First-principles data

With r2SCAN+rVV10 with HSE06 band edges, we obtain for Mg on the Na site (MgNa) in In1 Na3 Se6 Tm2 (space group C2/m) (Wyckoff position 4g (0, 0.33, 0)) (remark: 4f levels left out) a donor level (1+/0) above E_v of 2.16 eV and a donor level (1+/0) below E_c of 0.04 eV.
With r2SCAN with HSE06 band edges, we obtain for interstitial O in Bi2W2O9 (space group Pbcn) (in the growth that favours it most) (remark: further charges may be stable) a ΔE_f(q = +3) with the Fermi energy at the VBM of 0.86 eV, a ΔE_f(q = +2) with the Fermi energy at the VBM of 0.85 eV, a ΔE_f(q = +1) with the Fermi energy at the VBM of 1.59 eV, a ΔE_f(q = 0) with the Fermi energy at the VBM of 2.75 eV, a ΔE_f(q = -1) with the Fermi energy at the VBM of 4.89 eV and a ΔE_f(q = -2) with the Fermi energy at the VBM of 6.91 eV.
With r2SCAN+U, we obtain for the (001) surface of Sr2MnMoO6 (space group I4/m) (ending in half a plane of Sr over O) an atom-projected moment m of the Mo atoms closest to the surface of 0.48 μ_B and an atom-projected moment m of the Mn atoms closest to the surface of 3.13 μ_B.
With DFT-HSE06, we obtain for vacancy-assisted diffusion of substitutional Ga on Si sites in diamond-cubic silicon (-1 charge state, unpaired electrons: 2) an energy barrier for three-dimensional migration of 1.37 eV and a highest saddle-point energy for solute jumps of 0.22 eV.